Compound  Symmetry  System  Method  Remark  Site energy at 0.9 Å from the fault center toward the anion face (cubic stacking) [eV]  Site energy at 1.6 Å from the fault center toward the cation face (hexagonal stacking) [eV]  Site energy at 3.5 Å from the fault center toward the anion face (cubic stacking) [eV]  E_site at d = 4.1 Å from the fault center (cation-face side, cubic layer) [eV]  Site energy at 14.2 Å from the fault center toward the cation face (hexagonal stacking) [eV]
SiC  P63mc  Sc on Si's site at the triple Shockley stacking fault (5,3) on (0001), 4H polytype, Zhdanov numbers counted towards the Si face, charge -1, relative to its cubic site in the bulk on the polar fault's lower-energy side  r2SCAN (VASP)  not checked against measurements; uncertain by about 0.01 eV from the potential step across the fault  0.328  0.318  0.417  0.083  0.258